First-principles data

| Compound | Symmetry | Theory | Result |
|---|---|---|---|
| cubic Te | Pm$\bar{3}$m | r2SCAN+rVV10 | net spin moment 0.00 μB/atom |
| CeNb2Sb4 | Cmcm | the learned potential PET-OMATPES, at its own relaxed structure and not DFT's | MLIP-relaxed volume 25.16 Å³ per atom; ML-potential energy of formation for structures optimised with the same potential -0.474 eV atom⁻¹; MLIP energy above competing phases (MLIP-relaxed structures) 171 meV atom⁻¹ |